Simulation summary

crystal & system & theory & result \\
\hline
P at the Σ17 (410)[001] symmetric tilt grain boundary in fcc Cu & most stable site, one solute atom per 0.79 nm² & r2SCAN meta-GGA & distance from the P solute to the nearest Cu atom 2.25 Å; P solute charge from Bader analysis -0.56 e; Voronoi cell volume of the P solute 11.6 Å³ \\
P at a Cu site of the [001] Σ5 (310) symmetric tilt grain boundary in θ-CuAl$_{2}$ & most energetically favourable site, 1 impurity atom per 0.91 nm² & r2SCAN meta-GGA & distance from the P solute to the nearest Cu atom 2.31 Å; distance from the P solute to the nearest Al atom 2.35 Å; P solute charge from Bader analysis -2.24 e; Voronoi cell volume of the P solute 14.2 Å³ \\